First-principles data

## Si [Fd3̄m], ordered alloy formed by replacing 1 out of every 8 Si atoms with B, cell formula Si₇B, SG P4̄3m, charge 0
RPBE results
average lattice parameter a referred to the host unit cell: 5.291 Å

## GaAs [F-43m], ordered alloy with Mg on 1 of 8 Ga sites, neutral Ga7MgAs8 cell of symmetry F-43m
GGA-PBEsol results
average lattice parameter a referred to the host unit cell: 5.699 Å

## Al1 N1 [P6₃mc], ordered alloy formed by replacing 1 out of every 4 Al atoms with Y, wurtzite-type, uncharged Al₃YN₄ cell in space group P3m1 with full (0001) monolayers of Y
RPBE results
average lattice parameter a referred to the host unit cell: 3.294 Å
average lattice parameter c referred to the host unit cell: 5.365 Å

## Ga1 N1 [P6₃mc], ordered alloy formed by replacing 1 out of every 8 Ga atoms with Be, wurtzite, charge-neutral Ga₇BeN₈ supercell, space group P3m1
GGA-PBEsol results
average lattice parameter a referred to the host unit cell: 3.139 Å
average lattice parameter c referred to the host unit cell: 5.122 Å

## Ge [Fd-3m], ordered alloy with B on 1 of 16 Ge sites, neutral Ge15B cell of symmetry F-43m
r²SCAN results
average lattice parameter a referred to the host unit cell: 5.568 Å
(V_alloy − V_host) per B atom: -21.5 Å³